Simulation summary

[r2SCAN+rVV10] Pd2Se3 (Cmcm): in-plane electron mass = 0.45 mₑ, electron density-of-states effective mass = 1.7 mₑ, effective density of states for electrons at T = 300 K = 5.6e+19 cm⁻³, energy separation between the two lowest conduction bands = 0.00 eV, hole effective mass = 0.67 mₑ, in-plane effective mass of holes = 0.49 mₑ
[r2SCAN+rVV10] Pb₂HgCrO₆ (P1̄): in-plane electron mass = 2.6 mₑ, electron density-of-states effective mass = 7.5 mₑ, effective density of states for electrons at T = 300 K = 5.2e+20 cm⁻³, energy separation between the two lowest conduction bands = 0.02 eV, hole effective mass = 2.8 mₑ, in-plane effective mass of holes = 3.5 mₑ
[r2SCAN+rVV10] PbS₂O₃ (Pbca): in-plane electron mass = 1.1 mₑ, electron density-of-states effective mass = 3.7 mₑ, effective density of states for electrons at T = 300 K = 1.8e+20 cm⁻³, energy separation between the two lowest conduction bands = 0.00 eV, hole effective mass = 5.6 mₑ, in-plane effective mass of holes = 4.9 mₑ
[r2SCAN+rVV10] C₁₀H₁₄Cu₂I₂N₄Se₂ (P2₁/c): in-plane electron mass = 3.1 mₑ, electron density-of-states effective mass = 4.6 mₑ, effective density of states for electrons at T = 300 K = 2.5e+20 cm⁻³, energy separation between the two lowest conduction bands = 0.00 eV, hole effective mass = 8.5 mₑ, in-plane effective mass of holes = 5.8 mₑ
[r2SCAN+rVV10] PtSnS₄ (P2/m): in-plane electron mass = 0.57 mₑ, electron density-of-states effective mass = 1.5 mₑ, effective density of states for electrons at T = 300 K = 4.5e+19 cm⁻³, energy separation between the two lowest conduction bands = 0.65 eV, hole effective mass = 0.95 mₑ, in-plane effective mass of holes = 2.6 mₑ
[r2SCAN+rVV10] RhTe₂Br (C2/m): in-plane electron mass = 0.64 mₑ, electron density-of-states effective mass = 1.7 mₑ, effective density of states for electrons at T = 300 K = 5.5e+19 cm⁻³, energy separation between the two lowest conduction bands = 0.76 eV, hole effective mass = 0.49 mₑ, in-plane effective mass of holes = 0.57 mₑ
[r2SCAN+rVV10] Tl₂HfSb₂O₆ (C2/m): in-plane electron mass = 0.30 mₑ, electron density-of-states effective mass = 0.49 mₑ, effective density of states for electrons at T = 300 K = 8.6e+18 cm⁻³, energy separation between the two lowest conduction bands = 1.47 eV, hole effective mass = 0.58 mₑ, in-plane effective mass of holes = 0.66 mₑ
[r2SCAN+rVV10] Pb2(HF2)(PF6)F2 (P-1): in-plane electron mass = 1.1 mₑ, electron density-of-states effective mass = 1.9 mₑ, effective density of states for electrons at T = 300 K = 6.6e+19 cm⁻³, energy separation between the two lowest conduction bands = 0.33 eV, hole effective mass = 3.7 mₑ, in-plane effective mass of holes = 2.9 mₑ
[r2SCAN+rVV10] Lu₂Te₅O₁₃ (P1̄): in-plane electron mass = 1.4 mₑ, electron density-of-states effective mass = 1.2 mₑ, effective density of states for electrons at T = 300 K = 3.5e+19 cm⁻³, energy separation between the two lowest conduction bands = 0.20 eV, hole effective mass = 2.3 mₑ, in-plane effective mass of holes = 2.8 mₑ
[r2SCAN+rVV10] Tl₄PuCl₇ (C2/m): in-plane electron mass = 12 mₑ, electron density-of-states effective mass = 13 mₑ, effective density of states for electrons at T = 300 K = 1.1e+21 cm⁻³, CB1–CB2 separation within the CBM spin channel = 0.12 eV, hole density-of-states effective mass = 21 mₑ, Nv at 300 K = 2.3e+21 cm⁻³
[r2SCAN+rVV10] ScSeBr (Pmmn): in-plane electron mass = 1.2 mₑ, electron density-of-states effective mass = 2.9 mₑ, effective density of states for electrons at T = 300 K = 1.2e+20 cm⁻³, energy separation between the two lowest conduction bands = 0.00 eV, hole effective mass = 0.59 mₑ, in-plane effective mass of holes = 0.40 mₑ
[r2SCAN+rVV10] FeS (Cmme): in-plane electron mass = 1.4 mₑ, electron density-of-states effective mass = 2.7 mₑ, effective density of states for electrons at T = 300 K = 1.1e+20 cm⁻³, CB1–CB2 separation within the CBM spin channel = 0.29 eV, hole effective mass = 1.8 mₑ, in-plane effective mass of holes = 1.2 mₑ
[r2SCAN+rVV10] C6H10MnN8O (P-1): in-plane electron mass = 4.6 mₑ, electron density-of-states effective mass = 3.7 mₑ, effective density of states for electrons at T = 300 K = 1.8e+20 cm⁻³, CB1–CB2 separation within the CBM spin channel = 0.25 eV, energy offset to the CBM of the other spin channel = 0.08 eV, hole effective mass = 3.2 mₑ
[r2SCAN+rVV10] NbOIBr (C2): in-plane electron mass = 0.60 mₑ, electron density-of-states effective mass = 1.8 mₑ, effective density of states for electrons at T = 300 K = 5.9e+19 cm⁻³, energy separation between the two lowest conduction bands = 0.42 eV, hole effective mass = 3.4 mₑ, in-plane effective mass of holes = 3.1 mₑ
[r2SCAN+rVV10] TaMoS₄ (Pm): in-plane electron mass = 0.68 mₑ, electron density-of-states effective mass = 2.6 mₑ, effective density of states for electrons at T = 300 K = 1e+20 cm⁻³, CB1–CB2 separation within the CBM spin channel = 1.72 eV, hole effective mass = 1.2 mₑ, in-plane effective mass of holes = 0.81 mₑ
[r2SCAN+rVV10] USe2I2 (P-1): in-plane electron mass = 20 mₑ, electron density-of-states effective mass = 8.6 mₑ, effective density of states for electrons at T = 300 K = 6.3e+20 cm⁻³, CB1–CB2 separation within the CBM spin channel = 0.01 eV, hole effective mass = 36 mₑ, in-plane effective mass of holes = 46 mₑ
[r2SCAN+rVV10] KH₂ICl₈ (P1̄): in-plane electron mass = 1.0 mₑ, electron density-of-states effective mass = 4.3 mₑ, effective density of states for electrons at T = 300 K = 2.2e+20 cm⁻³, energy separation between the two lowest conduction bands = 0.23 eV, hole effective mass = 1.7 mₑ, in-plane effective mass of holes = 2.1 mₑ
[r2SCAN+rVV10] BaBi2O4 (C2/m): in-plane electron mass = 0.36 mₑ, electron density-of-states effective mass = 1.0 mₑ, effective density of states for electrons at T = 300 K = 2.6e+19 cm⁻³, energy separation between the two lowest conduction bands = 0.36 eV, hole effective mass = 2.2 mₑ, in-plane effective mass of holes = 1.9 mₑ
[r2SCAN+rVV10] CuAsO₂ (P1̄): in-plane electron mass = 1.0 mₑ, electron density-of-states effective mass = 1.4 mₑ, effective density of states for electrons at T = 300 K = 3.9e+19 cm⁻³, energy separation between the two lowest conduction bands = 0.96 eV, hole effective mass = 1.2 mₑ, in-plane effective mass of holes = 0.83 mₑ
[r2SCAN+rVV10] C12H8N2NaO8P (P-1): in-plane electron mass = 9.6 mₑ, electron density-of-states effective mass = 8.9 mₑ, effective density of states for electrons at T = 300 K = 6.6e+20 cm⁻³, energy separation between the two lowest conduction bands = 0.00 eV, hole effective mass = 32 mₑ, in-plane effective mass of holes = 23 mₑ
[r2SCAN+rVV10] PuSnCl₅ (P2₁/m): in-plane electron mass = 8.8 mₑ, electron density-of-states effective mass = 9.2 mₑ, effective density of states for electrons at T = 300 K = 7e+20 cm⁻³, CB1–CB2 separation within the CBM spin channel = 0.00 eV, energy offset to the CBM of the other spin channel = 1.24 eV, hole effective mass = 40 mₑ
[r2SCAN+rVV10] NpI₂Br (C2/m): in-plane electron mass = 7.4 mₑ, electron density-of-states effective mass = 7.3 mₑ, effective density of states for electrons at T = 300 K = 5e+20 cm⁻³, CB1–CB2 separation within the CBM spin channel = 0.00 eV, energy offset to the CBM of the other spin channel = 0.64 eV, hole effective mass = 1.5 mₑ
[r2SCAN+rVV10] TlScSnS₃ (Cmcm): in-plane electron mass = 0.60 mₑ, electron density-of-states effective mass = 2.6 mₑ, effective density of states for electrons at T = 300 K = 1.1e+20 cm⁻³, energy separation between the two lowest conduction bands = 0.00 eV, hole effective mass = 0.91 mₑ, in-plane effective mass of holes = 0.66 mₑ
[r2SCAN+rVV10] paralaurionite (lead hydroxychloride): in-plane electron mass = 0.34 mₑ, electron density-of-states effective mass = 0.80 mₑ, effective density of states for electrons at T = 300 K = 1.8e+19 cm⁻³, energy separation between the two lowest conduction bands = 0.40 eV, hole effective mass = 1.3 mₑ, in-plane effective mass of holes = 0.98 mₑ
[r2SCAN+rVV10] C₇H₇NO₆Sr (P1̄): in-plane electron mass = 5.0 mₑ, electron density-of-states effective mass = 4.7 mₑ, effective density of states for electrons at T = 300 K = 2.6e+20 cm⁻³, energy separation between the two lowest conduction bands = 0.25 eV, hole effective mass = 5.1 mₑ, in-plane effective mass of holes = 3.6 mₑ
[r2SCAN+rVV10] Se2IBr (C2/c): in-plane electron mass = 0.17 mₑ, electron density-of-states effective mass = 0.56 mₑ, effective density of states for electrons at T = 300 K = 1e+19 cm⁻³, energy separation between the two lowest conduction bands = 0.90 eV, hole effective mass = 0.38 mₑ, in-plane effective mass of holes = 0.25 mₑ
[r2SCAN+rVV10] HfTe5 (Cm): in-plane electron mass = 0.12 mₑ, electron density-of-states effective mass = 0.24 mₑ, effective density of states for electrons at T = 300 K = 2.9e+18 cm⁻³, energy separation between the two lowest conduction bands = 0.44 eV, hole effective mass = 0.33 mₑ, in-plane effective mass of holes = 0.22 mₑ
[r2SCAN+rVV10] MoNCl₃ (molybdenum nitride trichloride) (P1̄): in-plane electron mass = 13 mₑ, electron density-of-states effective mass = 13 mₑ, effective density of states for electrons at T = 300 K = 1.1e+21 cm⁻³, energy separation between the two lowest conduction bands = 0.01 eV, hole effective mass = 6.4 mₑ, in-plane effective mass of holes = 7.1 mₑ
[r2SCAN+rVV10] LiSb₂F₇ (Pnma): in-plane electron mass = 1.0 mₑ, electron density-of-states effective mass = 0.77 mₑ, effective density of states for electrons at T = 300 K = 1.7e+19 cm⁻³, energy separation between the two lowest conduction bands = 0.19 eV, hole effective mass = 2.5 mₑ, in-plane effective mass of holes = 7.5 mₑ
[r2SCAN+rVV10] C₇H₁₄AgF₃O₃S₄Si (P2₁): in-plane electron mass = 4.9 mₑ, electron density-of-states effective mass = 6.0 mₑ, effective density of states for electrons at T = 300 K = 3.7e+20 cm⁻³, energy separation between the two lowest conduction bands = 0.02 eV, hole effective mass = 3.7 mₑ, in-plane effective mass of holes = 2.4 mₑ
[r2SCAN+rVV10] MoNF₃ (P1̄): in-plane electron mass = 46 mₑ, electron density-of-states effective mass = 25 mₑ, effective density of states for electrons at T = 300 K = 3.2e+21 cm⁻³, energy separation between the two lowest conduction bands = 0.00 eV, hole effective mass = 4.5 mₑ, in-plane effective mass of holes = 3.0 mₑ
[r2SCAN+rVV10] C₇H₄AgNO₂S₂ (P2₁/c): in-plane electron mass = 2.1 mₑ, electron density-of-states effective mass = 2.5 mₑ, effective density of states for electrons at T = 300 K = 9.8e+19 cm⁻³, energy separation between the two lowest conduction bands = 0.06 eV, hole effective mass = 3.4 mₑ, in-plane effective mass of holes = 2.3 mₑ